formula, case, theory, remark, minimum interatomic distance between N of the adsorbed molecule and Ti of the substrate surface [angstrom], percentage elongation of the most stretched Si-N bond of the adsorbate [%], net Bader charge of the adsorbed molecule [e]
clean TiN(100), "butyl(dimethylamino)dimethylsilane adsorbed, 1.16 nm² cell", r2SCAN+rVV10, crowded by its periodic images, 2.55, 3, -0.10